Cr$_2$Ni (space group P4$_2$/mnm) by r²SCAN -> bulk modulus B 124 GPa
orthorhombic NiGe (space group Pnma) by GGA-PBEsol -> formation enthalpy -0.37 eV per atom
Pd$_4$Cu$_3$Ga$_2$ (space group I4/mmm) by r²SCAN -> total magnetic moment per atom 0.00 Bohr magnetons per atom
LaGdO$_2$ (space group R$\bar{3}$m) by r²SCAN -> atomic volume 15.9 Å³/atom
Zr3Co8Cu (space group R-3m) by r²SCAN -> crystal density 8.34 g cm⁻³, decomposition energy (negative if stable) 56 meV atom⁻¹, cohesion energy 5.06 eV per atom, DOS at E$_F$ 0.91 per eV per atom
Ba2ZnMoO6 (space group Fm-3m), (110) surface by r²SCAN -> γ$_{surf}$ 0.90 J m-2
LiNbO3-type PbZnO$_3$ by r²SCAN+rVV10 -> atomic volume 12.1 Å³/atom
orthorhombic CaCl2 (space group Pnnm) by r²SCAN -> crystal density 2.19 g cm⁻³, cohesion energy 4.30 eV per atom; vs lab value: density = 2.152 g/cm³ (hydrophilite, given as specific gravity), cohesive energy = 4.17 eV per atom (heats of formation)
ScCrTeO6 (space group P321) by r²SCAN+U -> formation enthalpy -2.34 eV per atom
ordered Ba$_{0.5}$Ca$_{0.5}$I$_2$ (space group P2/c) by derived from HSE06, and from the study of self-trapping (r²SCAN+rVV10, with the carrier's self-interaction removed), with any spin-orbit correction -> calculated band gap (including any spin-orbit correction) minus the self-trapped hole level depth 2.94 eV
Cu$_6$GaO$_8$ (space group Fm$\bar{3}$m) by r²SCANh (remark: the magnetic order is undecided) -> total magnetic moment per atom 0.07 Bohr magnetons per atom
(1 0 2)-oriented BeCdSn$_2$As$_4$ surface (space group I$\bar{4}$2m) by r²SCAN -> adsorption energy of intact CO$_2$ (r²SCAN) -0.17 eV
ordered BeSn$_{0.5}$Ge$_{0.5}$As$_2$ (space group I$\bar{4}$) by r²SCAN with spin-orbit coupling -> ΔE$_{valley}$ (VBM, r2SCAN) 0.000 meV
Ca5Si2N6 (space group C2/c) by r²SCAN -> calculated E$_{gap}$ 2.67 eV
B-Nb$_2$O$_5$ by HSE06, of the electrons alone, at long wavelengths -> refractive index 2.254, linear birefringence 0.245; vs lab value: refractive index = 2.64 (B, at 632.8 nm)
Ba$_2$Sc$_2$O$_5$ (space group C2/m) by r²SCAN (on a learned potential's structures, which DFT didn't relax again where its forces were small, with any size correction from that potential's own relaxations) (remark: here with no correction for the supercell's size) -> E$_m$ (O vacancy, 3D) 1.73 eV
CuGeAsS (space group R3m), (11-20) surface by r²SCAN (remark: on (11−20), next to As and Ge) -> r2SCAN E$_{act}$ for surface dissociation of H$_2$ (gas-phase initial state) 0.533 eV, adsorption energy ΔE$_{ads}$ of H$_2$ dissociated into neighboring fragments, calculated with r2SCAN -0.68 eV, transition-state (TS) energy for H$_2$ splitting at the r2SCAN level 0.53 eV
Sb$_4$AsTe$_7$ (space group P$\bar{3}$m1) by vdW-DF3-opt2 -> total magnetic moment per atom 0.00 Bohr magnetons per atom
RbAgSn3 (space group I4mm), neutral Sn vacancy by r²SCAN+rVV10 -> total magnetic moment difference (cell with one vacancy minus perfect cell) 0.00 μ_B
LaSiO (space group P4/nmm) by r²SCAN -> crystal density 4.89 g cm⁻³, decomposition energy (negative if stable) 287 meV atom⁻¹, cohesion energy 5.84 eV per atom, DOS at E$_F$ 0.41 per eV per atom
LaNi4Pt (space group Cmmm), (010) surface by r²SCAN (remark: on the LaPt side of (010), O next to La, H to La and Pt) -> r2SCAN H$_2$O* dissociation barrier 0.02 eV, transition-state (TS) energy for H$_2$O splitting at the r2SCAN level -0.792 eV
HfZr$_2$Ni$_4$Sb$_4$ (space group P$\bar{4}$2m) by r²SCAN -> calculated E$_{gap}$ 0.77 eV
SrGaGeH (space group P3m1) by derived from a search for surface states (r²SCAN) -> semilocal E$_g$(surface)/E$_g$(bulk) 74 %
SrDyCuSe$_3$ (space group Pnma) by r²SCAN (remark: 4f moments left out) -> total magnetic moment per atom 0.00 Bohr magnetons per atom
ZrMo$_2$Al$_4$ (space group I4/mmm) by r²SCAN -> bulk modulus B 158 GPa
Ti$_4$O$_5$ (space group I4/m) by r²SCAN+rVV10 -> total magnetic moment per atom 0.00 Bohr magnetons per atom
Ag$_4$CuIr$_3$(SO$_4$)$_8$ (space group P$\bar{1}$) by r²SCAN (remark: the magnetic order is undecided) -> maximum atomic magnetic moment μ$_{max}$ 0.73 μ_B, μ$_{0M}$ 0.04 T, modulus of the electron spin polarization P(E$_F$) 95 %, E(lowest non-FM order) − E(FM) 0.0 meV per magnetic atom
In$_7$OsAs$_8$S$_{32}$ (space group C2) by r²SCAN (remark: the magnetic order is undecided) -> total magnetic moment per atom 0.02 Bohr magnetons per atom
(10$\bar{1}$0)-oriented ScCl$_3$ surface (space group P$\bar{3}$1m) by r²SCAN -> γ$_{surf}$ 0.29 J m-2
VCr3Ga2C2 (space group P3m1), (0001) surface, no spin by r²SCAN -> γ$_{surf}$ 2.49 J m-2
(0 1 0)-oriented Ti$_4$TaIr surface (space group C2/m) by PET-MAD, on structures that it relaxed and DFT didn't (remark: on (010), with the saddle 0.86 eV below the gas) -> MLIP activation barrier E$_a$ for H$_2$O dissociation from the gas phase at MLIP-optimized geometries 0.00 eV
(1 0 0)-oriented rocksalt ZrN surface by RPBE -> ΔE_C (RPBE) 2.72 eV